Simulation summary

Formula	Case	Method	Remark	T_min of the ALD window (scan range 50–400 °C) [°C]
thermal ALD of Ni on Ni(111) using Ni(CH2CHCH2)2 and O3	doses: 10 Pa for 2 s then 100 Pa for 10 s, with 5 s purges	a mean-field microkinetic model on optB88-vdW//rev-vdW-DF2 (worse than guessing on published processes)	this model missed its lab check; the growth of metal is probably false, as such processes give oxides; the model has no sink for the precursor's carbon, so any that stays limits growth; saturation is unsure, as dense layers rebuild the surface	150
thermal ALD of Pt on Pt(111) from Pt(CH3)2(cod), then O3, then H2	doses: 10 Pa for 2 s then 100 Pa for 10 s then 100 Pa for 10 s, with 5 s purges, cod: 1,5-cyclooctadiene	a mean-field microkinetic model on optB88-vdW//rev-vdW-DF2 (worse than guessing on published processes)	this model missed its lab check; the precursor already loosens a ligand as it lands; the model has no sink for the precursor's carbon, so any that stays limits growth	175
thermal atomic layer deposition of iridium on Ir(111) from alternating pulses of Ir(hfac)(CO)2 and O2	doses: 10 Pa for 2 s then 100 Pa for 10 s, with 5 s purges, hfac: hexafluoroacetylacetonate	a mean-field microkinetic model on r2SCAN+rVV10//rev-vdW-DF2 (worse than guessing on published processes)	this model missed its lab check; the model has no sink for the precursor's carbon, so any that stays limits growth	275
thermal Ru ALD (precursor: Ru(DMPD)2, reactant gas: HCOOH, substrate: Ru(10-15))	doses: 10 Pa for 2 s then 100 Pa for 10 s, with 5 s purges, dmpd: 2,4-dimethylpentadienyl	a mean-field microkinetic model on optB88-vdW//rev-vdW-DF2 (worse than guessing on published processes)	this model missed its lab check; every site acts as a step edge in the model; the precursor already loosens a ligand as it lands; the model has no sink for the precursor's carbon, so any that stays limits growth	200
thermal ALD of Mo on Mo(111) from MoH2Cp2, then H2O	doses: 10 Pa for 2 s then 100 Pa for 10 s, with 5 s purges	a mean-field microkinetic model on optB88-vdW//rev-vdW-DF2 (worse than guessing on published processes)	this model missed its lab check; the precursor already loosens a ligand as it lands; the model has no sink for the precursor's carbon, so any that stays limits growth; saturation is unsure, as dense layers rebuild the surface	325
thermal ALD of Co on Co(0001) from CoCp2, then O2, then CH3OH	doses: 10 Pa for 2 s then 100 Pa for 10 s then 100 Pa for 10 s, with 5 s purges	a mean-field microkinetic model on rev-vdW-DF2 (worse than guessing on published processes)	this model missed its lab check; may miss an oxide, with no Hubbard U; the model has no sink for the precursor's carbon, so any that stays limits growth; saturation is unsure, as dense layers rebuild the surface; rests on which adsorbates are assumed to crowd each other; the precursor may go on decomposing, so the real window may end far lower; the film may be impure	200
thermal ALD of rhodium on Rh(100) with [RhCl(CO)2]2 as the precursor and NH3 as the co-reactant	doses: 10 Pa for 2 s then 100 Pa for 10 s, with 5 s purges	a mean-field microkinetic model on optB88-vdW//rev-vdW-DF2 (worse than guessing on published processes)	this model missed its lab check; depends on steps whose barriers are unknown; the model has no sink for the precursor's carbon, so any that stays limits growth; saturation is unsure, as dense layers rebuild the surface	150